{"formula": "Sc-Ir-Ga compound Sc2Ir3Ga", "sg": "R-3m, No. 166", "xc": "r²SCAN", "density of states within about 0.2 eV of the Fermi level [states/eV per atom]": 0.613, "Drude plasma energy (mean over directions) [eV]": 4.098, "Drude plasma energy (in the basal plane) [eV]": 3.167, "Drude plasma energy (along c) [eV]": 5.506, "resistivity times mean free path, ρλ (mean over directions) [10⁻¹⁶ Ω m²]": 13.12, "resistivity times mean free path, ρλ (in the basal plane) [10⁻¹⁶ Ω m²]": 18.59}